Formula & Symmetry & Case & Theory & Remark & Electron affinity [eV] \\
\hline
Li$_2$TaNbO$_6$(010) & Amm2, orthorhombic & 10.0 Å film & DFT-PBE & - & 4.53 \\
MnPS$_3$ (manganese thiophosphate) & - & two-dimensional crystal & DFT-r2SCAN & not the ground state & 5.00 \\
ScSbSeTe2 & R3m & sheet, 3 layers & r2SCAN+D3(BJ) & doubtful & 4.04 \\
BPS$_4$ (boron thiophosphate) & I-4, tetragonal & (100) slab, 5.3 Å film & DFT-PBEsol & - & 3.70 \\